Computed values

MACE-MPA-0 (machine-learned potential) gives Co3Pt (I4/mmm) (-4.5% uniaxial strain along [001]) a strain energy per atom of 17.45 meV atom⁻¹ and a tension-positive uniaxial stress of -9.116 GPa.
PET-MAD-S 1.6 (machine-learned potential) gives NbAu2 (P6/mmm) (-4.5% biaxial strain in the (11-20) plane, other dimensions held) a strain energy per atom of 95.36 meV atom⁻¹ and a direction-averaged in-plane stress σ_ip (positive for tension) of -23.40 GPa.
MACE-MPA-0 (machine-learned potential) predicts that Ag4SiGeS6 (P1) (+1% uniaxial strain along [100]) has a strain energy per atom of 0.275 meV atom⁻¹ and a tension-positive uniaxial stress of 0.394 GPa.
r2SCAN gives Sr₆Pt₂Au (No. 162) (+1.2% isotropic strain within the (0001) plane) a strain energy per atom of 1.604 meV atom⁻¹ and a direction-averaged in-plane stress σ_ip (positive for tension) of 0.550 GPa.
r2SCAN gives CdZnSnO₄ (No. 51) (uniaxially strained by -3% along [001], zero transverse strain) (remark: doubtful: two programs disagree under PBEsol) a strain energy per atom of 8.125 meV atom⁻¹.
MACE-MPA-0 (machine-learned potential) predicts that Sr₂Bi₂O₂Se₃ (No. 12) (under biaxial strain of +3% in the (001) plane, other dimensions fixed) has a strain energy per atom of 13.47 meV atom⁻¹ and a direction-averaged in-plane stress σ_ip (positive for tension) of 2.499 GPa.
LDA gives H₅NCl₂ (No. 44) (+5.4% shear, axes [010] and [001]) a strain energy per atom of 0.271 meV atom⁻¹ and a shear component of the stress tensor of 0.137 GPa.
MACE-MPA-0+D3(BJ) (machine-learned potential) predicts that Ba₂OTe (No. 129) (-1% isotropic strain within the (001) plane) has a strain energy per atom of 2.068 meV atom⁻¹ and a direction-averaged in-plane stress σ_ip (positive for tension) of -1.061 GPa.